Simulation summary

1. Ir(111), with a quarter layer of O in fcc hollows (2×2), Si atom (in C4H12N2Si; bonded to 2 N, and to O and Ir of the surface) of reacted SiH2(NMe2)2 (split into C4H12N2Si (on Ir and O), H (on O) and H (on Ir)), coverage 0.98 per nm²: r2SCAN ΔSCF on r2SCAN+rVV10 geometries (remark: its lab check passed, but had no case like this; other products may be lower) Si 2p3/2 binding energy (referenced to the Fermi level, calibrated to one measured line) 100.80 eV
2. Ge(100)-(2×1), with one OH and one H on each dimer, and every OH on the same side of the row, Si atom (in SiH2; bonded to 2 H, and to O and Ge of the surface) of reacted Si2H6 (split into H3OSi (with OH from the slab, on Ge) and H4Si (with no bond to the surface)), coverage 0.78 per nm²: HSE06 ΔSCF on r2SCAN+rVV10 geometries (remark: its lab check passed, but had no case like this; other products may be lower) Si 2p3/2 core-level binding energy (CLBE, from the surface's pre-adsorption vacuum level, aligned to one measured peak) 105.67 eV